Simulation summary

* CH3N(CH3)CH2CHN(CH2)CH3_ads → CH3N(CH3)CH2CHN(CH2)CH2_ads + H_ads on silicon-terminated NiSi2(111): optB88-vdW//rev-vdW-DF2 (remark: the same calculation in rev-vdW-DF2 missed its lab check; the barrier may be too low, as DFT didn't follow the whole path) activation energy (Ea) relative to the adsorbed reactant state 0.87 eV
* gas-phase ion-pair formation e⁻ + MoMe2 → MoMe⁺ + CH3⁻ + e⁻: B2GP-PLYP-D3(BJ)//ωB97X-D3(BJ) (remark: not checked against measurements) thermochemical onset at 0 K 9.62 eV
* the aqueous equilibrium [Ag(H2O)5]⁺ + C2H2N3⁻ ⇌ [Ag(C2H2N3)(H2O)] + 4 H2O, ligand, in any protonation state: 1,2,4-triazole: ωB97M-V/SMD//B3LYP-D4 with no outer waters (remark: this method missed its lab check; the method's mean absolute error on like measurements is 8.1 log units; a structure keeps a stray imaginary mode) lg K for complex formation at 25 °C 11.0, standard Gibbs free energy of reaction at 25 °C -62.6 kJ mol⁻¹
* diamond-cubic Ge (space group No. 227), Va_Ge–Va_Ge, at the measured lattice, charge -3, spin 1/2, about C1 symmetry, nucleus: Ge with 3 Ge at 2.48 to 2.50 Å, 3.34 Å from the atom with the most spin: DD-PBE0 on HSE06 geometries (remark: probably depends on the cell's size; sensitive to the k-mesh) integrated spin magnetization in the atom's Voronoi volume 0.029 electrons